Calculated properties

Q: What does r2SCAN give for O at the site of a nitrogen dangling bond with two Si neighbours and one Ga neighbour, near a Si₃N₄–polar Al₀.₂₅Ga₀.₇₅N interface (d = 1.4 Å into a-Si₃N₄ from the metal-polar (0001) Al₀.₂₅Ga₀.₇₅N interface (#1)) (remark: one site in one model; the defect moves or rebonds away from this site; not checked against measurements)?
A: The passivation reaction energy (negative if exothermic) exchanging atoms with O2 molecules and N2 molecules (Fermi level at mid-gap of Al0.25Ga0.75N) is -2.96 eV.

Q: What does HSE06 give for O at the site of a nitrogen dangling bond with two Si neighbours and one Ga neighbour, near a Si₃N₄–polar GaN interface (amorphous Si₃N₄ on GaN(0001) (Ga face), interface no. 1, 1.1 Å from the interface into the Si₃N₄) (remark: one site in one model; not checked against measurements)?
A: The passivation reaction energy (negative if exothermic) exchanging atoms with O2 molecules and N2 molecules (Fermi level at mid-gap of GaN) is -3.98 eV.